{"formula": "ScPt2Zn", "sg": "#139", "case": "neutral Pt_Sc, 32-atom host supercell, chemical potentials taken from the elemental phases", "xc": "r2SCAN", "ΔEf [eV]": 2.15}
{"formula": "Ru3PtPd2Si3", "sg": "#6", "case": "neutral V_Ru (next to 3 Pd, 2 Pt, 3 Ru and 5 Si), 36-atom host supercell, chemical potentials taken from the elemental phases", "xc": "PET-OMAD-S (machine-learned potential)", "ΔEf [eV]": 0.57}